Computed values

DFT-HSE06 run on Mn2PdTe6 (P-31m) finished: computed bandgap energy = 0.00 eV
DFT-HSE06 run on hexagonal Na2CO3 finished: computed bandgap energy = 5.13 eV
DFT-HSE06 run on FeV(PO4)2(OH)2 (P-1, No. 2) finished: computed bandgap energy = 2.76 eV
DFT-HSE06 run on Rb2SbBrCl6 (P-1) finished: computed bandgap energy = 1.46 eV
r²SCAN+rVV10 run on Ba2AgSb2 (C2/m) finished: computed bandgap energy = 0.00 eV
DFT-r2SCAN run on Ti3Al7 (C2/m, No. 12) finished: computed bandgap energy = 0.00 eV
DFT-HSE06 run on NaBi3V2O10 (P1, No. 1) finished: computed bandgap energy = 3.99 eV
DFT-HSE06 run on Ag3AuIn3O8 (P-1) finished: computed bandgap energy = 1.26 eV
DFT-HSE06 run on Li6B4O9 (P21/c) finished: computed bandgap energy = 6.87 eV
DFT-HSE06 run on SrAg2CuCl6 (P1) finished: computed bandgap energy = 1.84 eV
DFT-HSE06 run on LiCu2O2 (Pnma, No. 62) finished: computed bandgap energy = 2.37 eV
DFT-HSE06 run on PbGa2Se2S2 (Cccm, No. 66) finished: computed bandgap energy = 2.88 eV
DFT-HSE06 run on Fr2Fe3F8 (C2/m, No. 12) finished: computed bandgap energy = 2.90 eV
DFT-HSE06 run on C6H4N2O6 (P2_1/c, No. 14) finished: computed bandgap energy = 3.22 eV
r²SCAN+U+rVV10 run on CsMnTiBr6 (C2, No. 5) finished: computed bandgap energy = 1.67 eV
r²SCAN+U run on Mn6O11F (Amm2, No. 38) finished: computed bandgap energy = 0.00 eV
DFT-HSE06 run on Na2TlPuCl6 (R3, No. 146) finished: computed bandgap energy = 3.67 eV
DFT-r2SCAN run on ScRu4Sn3 (I4/mmm) finished: computed bandgap energy = 0.00 eV
DFT-r2SCAN run on ScNpO4(OH)2 (P-1, No. 2) finished: computed bandgap energy = 1.22 eV
DFT-HSE06 run on C10H12N2O3S (P-1, No. 2) finished: computed bandgap energy = 3.18 eV
DFT-HSE06 run on C5H7O2Tl (Iba2) finished: computed bandgap energy = 3.92 eV
DFT-r2SCAN run on K2TlBO3 (Pmmn, No. 59) finished: computed bandgap energy = 2.71 eV
DFT-r2SCAN run on TiVN2 (P4/mmm) finished: computed bandgap energy = 0.00 eV
DFT-r2SCAN run on Mg5Pd4Sn (P4/mmm, No. 123) finished: computed bandgap energy = 0.00 eV